Simulation summary

We ran PBE+D3 on a neutral In vacancy in CuInSSe in Pmm2 (32-atom cell, from the pure elements) (remark: doubtful: it includes the strain energy of another functional's geometry) and found that its formation energy is 2.58 eV.
When the neutral Va_In defect in Ga3InN4 in No. 156 (32-atom cell, from the pure elements) is calculated with GGA-PBEsol, the formation energy is 5.75 eV.
When a neutral O vacancy in Zr3O in P6322 (24-atom cell, Zr-rich) is calculated with GGA-PBEsol, the formation energy is 0.09 eV.
We ran r²SCAN on the neutral Va_P defect in AlGaPSb in No. 160 (28-atom cell, from the pure elements) (remark: doubtful: it includes the strain energy of another functional's geometry) and found that its formation energy is 3.45 eV.